First-principles data

Task: estimate the TASK result for P on C's site with added H near the interface of SiO2 on 4H-SiC(11-20) (2.1 Å into the 4H-SiC from interface 1) (remark: one site in one model; a metastable level in HSE06; includes a wider rearrangement of the stack; its depth differs with its charge; the same calculation in HSE06 missed its lab check).
Answer: transition level above valence band of 4H-SiC (+2/+1) 1.02 eV